Computed values

WC-type molybdenum mononitride
functional: vdW-DF-cx
DOS within ~0.2 eV of E_F: 0.542 states/eV per atom
average Fermi velocity: 6.316 10⁵ m/s